## LiYMg2S4 in P2/m
r2SCAN shifted to the HSE06 gap results
refractive index n at 34° from [100] (λ = 589 nm): 2.35
refractive index along the b axis at 589 nm: 2.37
n at 589 nm along the indicatrix axis 16° from the crystallographic c axis: 2.41

## Zr2PdPtSn2 in Pm
r2SCAN shifted to the HSE06 gap results
refractive index at 589 nm nearly normal to the bc plane: 5.78
refractive index along the b axis at 589 nm: 5.84
n at 589 nm along the indicatrix axis 3° from the crystallographic c axis: 5.93